First-principles data

Zr4MoIn3 (P4/mmm, tetragonal), neutral Zr-site vacancy (12-fold site), simulation box of 32 atoms by HSE -> N(E) within ~0.4 eV of EF 0.426 states/eV per atom